## ordered Mg<sub>0.5</sub>Zn<sub>0.5</sub>S(100) slab (Pna2<sub>1</sub>), top layer MgZnS<sub>2</sub>, then MgZnS<sub>2</sub>, from the bulk band edges
HSE06 results
ionization energy: 6.98 eV

## Ba<sub>2</sub>PtZrO<sub>6</sub> (Fm-3m), point defect N<sub>O</sub>
r²SCAN with HSE06 band edges results
zero phonon line (hole capture at charge -1): 1.71 eV
relaxation energy (hole capture at charge -1): 0.64 eV
mean phonon energy (hole capture at charge -1): 56 meV
lower bound on the Huang Rhys factor (hole capture at charge -1): 11.5
classical barrier to nonradiative capture (hole capture at charge -1): 0.44 eV
emission peak if radiative (hole capture at charge -1): 1.07 eV

## ScNiSn (P-62m), dilute solid solution of tungsten
r²SCAN results
remark: it replaces Sc
heat of solution at saturation: 1.61 eV
change of volume: -4.5 Å³ per solute atom

## CuSb<sub>6</sub>O<sub>8</sub>(SO<sub>4</sub>)<sub>2</sub>(01-1) slab (P-1), top layer O, then OS, from the bulk band edges
r²SCAN+rVV10 results
electron affinity: 5.83 eV

## UCu<sub>2</sub>Si<sub>2</sub>(103) slab (I4/mmm), top layer Cu, then Si
r²SCAN results
outer atoms move out from slab middle (Cu): -0.32 Å

## Mg<sub>4</sub>Al (Immm)
r²SCAN results
nearest neighbours (Mg–Mg): 2.96 Å
nearest neighbours (Mg–Al): 3.05 Å

## NbS<sub>4</sub>(010) slab (C2/c), top layer S, then 2 S
r²SCAN+rVV10 results
outer atoms move out from slab middle (S): 0.02 Å

## HgZn<sub>2</sub>Se<sub>3</sub> (Cc), vanadium replacing zinc, Wyckoff position 4a (0.0, 0.42, 0.0)
r²SCAN+rVV10 with HSE06 band edges results
remark: further charges may be stable
transition level above valence band (+1/0): 1.30 eV
transition level below conduction band (+1/0): 0.14 eV

## AlN, (Zn<sub>Al</sub>–V<sub>Al</sub>) defect complex
HSE06 results
remark: Zn_Al–v_Al(-4) may not be converged; Zn_Al–v_Al can rearrange into a lower defect; v_Al can rearrange into a lower defect
binding energy (positive if they attract) (Zn_Al(-1) + v_Al(-3) → Zn_Al–v_Al(-4)): -1.45 eV

## C-type Y<sub>2</sub>O<sub>3</sub>, point defect C<sub>Y</sub>, 24d site (0.28, 0, 0.25)
HSE06 results
transition level above valence band (+1/-1): 3.68 eV
transition level below conduction band (+1/-1): 1.98 eV
transition level above valence band (-1/-2): 5.18 eV
transition level below conduction band (-1/-2): 0.47 eV
transition level above valence band (-2/-3): 5.20 eV
transition level below conduction band (-2/-3): 0.45 eV

## Ba2LaFe3O9 (P-3m1)
r²SCAN results
formation energy: -2.42 eV per atom

## La<sub>4</sub>Bi<sub>2</sub>S<sub>9</sub> (Pnma), point defect V<sub>Bi</sub>, 4c site (0.43, 0.25, 0.44)
HSE06 results
transition level above valence band (-1/-3): 1.04 eV
transition level below conduction band (-1/-3): 0.67 eV